DFT results

Cu2Sr3O4Cl2 (space group I4/mmm) was studied in r2SCAN+U, where its maximum local spin magnetic moment μ_spin within a sphere equals 0.56 Bohr magnetons. Within r2SCAN+rVV10, NpY3K4S8 (space group R-3m) is found to have a conduction-band effective mass of 0.56 m_0.